Within r²SCAN, CsBiCuF6 [P1] is found to have a DOS effective mass md* of the conduction band of 7.1 m₀, a CB effective density of states at 300 K of 4.8e+20 per cm³, an energy separation to the next conduction band of the same spin of 2.45 eV, a separation between Ec↑ and Ec↓ of 2.51 eV, a mdh* of 18 m₀ and a hole effective density of states (Nv) at 300 K of 2e+21 per cm³.
ZnCa2N2 [C2/m] was studied in r²SCAN, where its DOS effective mass md* of the conduction band equals 0.30 m₀, its CB effective density of states at 300 K equals 4.2e+18 per cm³, its energy separation between the two lowest conduction bands equals 1.93 eV, its hole effective mass mh* equals 1.4 m₀, its mdh* equals 2.4 m₀ and its hole effective density of states (Nv) at 300 K equals 9.5e+19 per cm³.
Within r²SCAN, Na2TlAlF6 [R3] is found to have a DOS effective mass md* of the conduction band of 0.90 m₀, a CB effective density of states at 300 K of 2.2e+19 per cm³, an energy separation between the two lowest conduction bands of 2.14 eV, a hole effective mass mh* of 9.0 m₀, a mdh* of 27 m₀ and a hole effective density of states (Nv) at 300 K of 3.5e+21 per cm³.
Within r2SCAN+U, BaMnSe2O8 [R-3] is found to have a DOS effective mass md* of the conduction band of 0.33 m₀, a CB effective density of states at 300 K of 4.7e+18 per cm³, an energy separation to the next conduction band of the same spin of 1.27 eV, a separation between Ec↑ and Ec↓ of 0.23 eV, a hole effective mass mh* of 7.3 m₀ and a mdh* of 7.6 m₀.
MoNa5O4N [Cmcm] was studied in r²SCAN, where its DOS effective mass md* of the conduction band equals 3.9 m₀, its CB effective density of states at 300 K equals 2e+20 per cm³, its energy separation between the two lowest conduction bands equals 0.11 eV, its hole effective mass mh* equals 14 m₀, its mdh* equals 11 m₀ and its hole effective density of states (Nv) at 300 K equals 8.8e+20 per cm³.
ordered Sn0.5Si0.5Se2 [P-42c] was studied in r2SCAN+rVV10, where its DOS effective mass md* of the conduction band equals 0.19 m₀, its CB effective density of states at 300 K equals 2e+18 per cm³, its energy separation between the two lowest conduction bands equals 1.73 eV, its hole effective mass mh* equals 2.6 m₀, its mdh* equals 5.4 m₀ and its hole effective density of states (Nv) at 300 K equals 3.1e+20 per cm³.
CsTlI4 [P21/c] was studied in r2SCAN+rVV10, where its DOS effective mass md* of the conduction band equals 0.85 m₀, its CB effective density of states at 300 K equals 2e+19 per cm³, its energy separation between the two lowest conduction bands equals 0.00 eV, its hole effective mass mh* equals 1.4 m₀, its mdh* equals 3.9 m₀ and its hole effective density of states (Nv) at 300 K equals 2e+20 per cm³.
Rb2Al2O7B2 [P21/c] was studied in r²SCAN, where its DOS effective mass md* of the conduction band equals 0.50 m₀, its CB effective density of states at 300 K equals 8.9e+18 per cm³, its energy separation between the two lowest conduction bands equals 1.04 eV, its hole effective mass mh* equals 41 m₀, its mdh* equals 18 m₀ and its hole effective density of states (Nv) at 300 K equals 1.9e+21 per cm³.
Within r²SCAN, Cu10MgO26P6 [P-1] is found to have a DOS effective mass md* of the conduction band of 17 m₀, a CB effective density of states at 300 K of 1.7e+21 per cm³, an energy separation to the next conduction band of the same spin of 0.00 eV, a hole effective mass mh* of 38 m₀, a mdh* of 15 m₀ and a hole effective density of states (Nv) at 300 K of 1.4e+21 per cm³.
Rb2PaCl6 [P-3m1] was studied in r2SCAN+rVV10, where its DOS effective mass md* of the conduction band equals 11 m₀, its CB effective density of states at 300 K equals 9.3e+20 per cm³, its energy separation to the next conduction band of the same spin equals 0.00 eV, its separation between Ec↑ and Ec↓ equals 0.40 eV, its mdh* equals 19 m₀ and its hole effective density of states (Nv) at 300 K equals 2e+21 per cm³.
Within r²SCAN, Zn7O12As2 [Imma] is found to have a DOS effective mass md* of the conduction band of 0.28 m₀, a CB effective density of states at 300 K of 3.6e+18 per cm³, an energy separation between the two lowest conduction bands of 2.27 eV, a hole effective mass mh* of 1.6 m₀, a mdh* of 5.6 m₀ and a hole effective density of states (Nv) at 300 K of 3.3e+20 per cm³.
RaLaFeO4 [I4mm] was studied in r2SCAN+U, where its DOS effective mass md* of the conduction band equals 29 m₀, its CB effective density of states at 300 K equals 3.8e+21 per cm³, its energy separation to the next conduction band of the same spin equals 0.00 eV, its hole effective mass mh* equals 0.83 m₀, its mdh* equals 3.4 m₀ and its hole effective density of states (Nv) at 300 K equals 1.6e+20 per cm³.